SbSBr (antimony sulfobromide) (No. 62) was studied in PBE+D3 (remark: doubtful: it includes the strain energy of another functional's geometry), where its formation energy per atom equals -0.59 eV per atom.